DFT results

PET-OMAD-S (machine-learned potential) gives Hg5Se4Te4Zn3 (space group P1, No. 1) a bulk modulus B0 of 45 GPa.
MACE-MPA-0 (machine-learned potential) gives the (11-20) face of In2O6SnSr (space group R-3, No. 148) (11.1 Å film) a surface energy γ of 0.99 J m⁻².
HSE03 predicts that Pd substituting for Au (site 2 of 2) in Au (space group C2/m) (1 in 27) (remark: doubtful) has a near-Fermi-level density of states (DOS, window half-width ≈ 0.4 eV) of 0.205 states/eV per atom.
DFT-PBEsol gives the (100) face of BaGeIrSn (space group P4/nmm, No. 129) (10.5 Å film) a near-Fermi-level density of states (DOS, window half-width ≈ 0.2 eV) of 0.484 states/eV per atom.
PET-OMat-S (machine-learned potential) predicts that the (100) surface of NdRuAsO (space group P4/nmm) (4.0 Å film) has a surface energy γ of 1.29 J m⁻².
DFT-PBEsol predicts that a W substitutional on Nb (W_{Nb}) in CNNbTa (space group R-3m, No. 166) (1 in 8) has a ΔE_sub of 1.90 eV.
mBEEF gives the (10-10) surface of Mg2HfPt3 (space group P-3m1) (11.8 Å film) a near-Fermi-level density of states (DOS, window half-width ≈ 0.2 eV) of 0.485 states/eV per atom.
SOGGA gives Pt2SnY (space group P6_3/mmc, No. 194) a near-Fermi-level density of states (DOS, window half-width ≈ 0.2 eV) of 0.443 states/eV per atom.
OFR2 predicts that Mo4Os4Ta5V3 (space group P-43m, No. 215) has a theoretical band gap Eg of 0.00 eV.
SOGGA predicts that a Li substitutional on Pt (Li_{Pt}) in orthorhombic platinum silicide (1 in 16) (remark: doubtful: it includes the strain energy of another functional's geometry) has a ΔE_sub of 1.11 eV.
DFT-HSE06 gives a (110) slab of BaPdS2 (about 11 Å thick, with Pb for the outermost Ba) a theoretical direct band gap of 1.785 eV.
DFT-HSE06 predicts that a S substitutional on Se (S_{Se}) (site 1 of 2) in SbSc5Se4 (space group C2/m, No. 12) (1 in 12) has a near-Fermi-level density of states (DOS, window half-width ≈ 0.4 eV) of 0.415 states/eV per atom.
r2SCAN+D3(BJ)-ATM predicts that a neutral Mg vacancy (V_{Mg}) (site 2 of 3) in CaMg5Sc4 (space group P4/mmm, No. 123) (40-atom cell, from the pure elements) has an E_form of 1.64 eV.
DFT (LDA) predicts that the (001) face of As2La3P (space group Immm, No. 71) (19.3 Å film) has a near-Fermi-level density of states (DOS, window half-width ≈ 0.2 eV) of 0.246 states/eV per atom.
DFT-PBEsol gives the (11-20) surface of Ru2CoNi2Al3 (space group R3m) (6.1 Å film) a surface energy γ of 2.27 J m⁻².
DFT-PBEsol gives a neutral O vacancy (V_{O}) (site 2 of 8) in O8Se2SrU (space group P-1, No. 2) (24-atom cell) an average nearest-neighbor outward relaxation at the defect site of 0.106 Å and a max. displacement of host atoms of 0.889 Å.
DFT-HSE06 predicts that the (111) face of In2NY6 (space group Fm-3m, No. 225) (16.6 Å film) (remark: doubtful: it includes the strain energy of another functional's geometry) has a surface energy γ of 1.02 J m⁻².
DFT-HSE06 predicts that the (100) face of Al2BaGe2 (space group I4/mmm, No. 139) (8.5 Å film) has a theoretical band gap Eg of 0.00 eV.
DFT-r2SCAN predicts that VW2GeSi5 (space group Fmm2) has an average volume per atom of 13.4 Å³/atom.
MS2 gives a neutral Ir vacancy (V_{Ir}) (site 3 of 3) in Ir3Sc2Sn2 (space group R3m, No. 160) (28-atom cell) a near-Fermi-level density of states (DOS, window half-width ≈ 0.4 eV) of 0.430 states/eV per atom.
r2SCAN+SOC gives La2PtSe (space group R-3m, No. 166) a near-Fermi-level density of states (DOS, window half-width ≈ 0.4 eV) of 0.653 states/eV per atom.
rMS-RPBEl predicts that a sheet of Ta4WSe10 has a work function of 5.20 eV.
DFT-PBEsol predicts that the (10-10) face of AgPbSm (space group P6_3mc, No. 186) (8.5 Å film) has a work function of 4.32 eV.
DFT-r2SCAN predicts that a neutral Hf vacancy (V_{Hf}) in ordered Hf0.25Zr0.75O2 (space group I-42m, No. 121) (48-atom cell) has a total magnetization of the cell of 4.001 μ_B and a highest spin magnetic moment among all atomic sites of 0.676 μ_B.
mBEEF predicts that a Se substitutional on F (Se_{F}) (site 1 of 3) in monoclinic sodium hexafluoroscandate (1 in 24) has a total magnetization of the cell of 1 μ_B and a highest spin magnetic moment among all atomic sites of 0.540 μ_B.
BEEF-vdW gives W substituting for Mo in TiMoN (space group P4/nmm) (1 in 8) a near-Fermi-level density of states (DOS, window half-width ≈ 0.4 eV) of 0.601 states/eV per atom.
DFT-r2SCAN predicts that FrCsAu6Se4 (space group C2/m) has a density of 8.042 g cm⁻³, a mean nearest-neighbour (NN) spacing of 2.680 Å, a lattice parameter a of 15.43 Å, a lattice constant b of 6.439 Å, a lattice constant c of 10.67 Å and a conventional-cell β of 133.7 degrees.
DFT-HSE06 predicts that a (100) slab of Ni3Rh (about 8 Å thick ({0001} on the underlying hexagonal axes), with Pd for the outermost Ni) has a theoretical band gap Eg of 0.00 eV.
DFT (LDA) predicts that Nb4O5 (space group P4_2/nmc, No. 137) has a near-Fermi-level density of states (DOS, window half-width ≈ 0.4 eV) of 0.308 states/eV per atom.
r2SCAN+D3(BJ) gives Pt2S4SeTaTe (space group Cm, No. 8) a near-Fermi-level density of states (DOS, window half-width ≈ 0.4 eV) of 0.232 states/eV per atom and a formation energy referenced to the Cm phases of TaPt2Se5Te and TaPt2S5Te of -17.91 meV per atom.
DFT-r2SCAN gives a neutral Y vacancy (V_{Y}) in Al2GaPt4Y (space group R-3m, No. 166) (32-atom cell) a near-Fermi-level density of states (DOS, window half-width ≈ 0.4 eV) of 0.314 states/eV per atom.
DFT-r2SCAN gives the (110) face of AgW6 (space group C2/m, No. 12) (8.1 Å film) a near-Fermi-level density of states (DOS, window half-width ≈ 0.2 eV) of 0.770 states/eV per atom.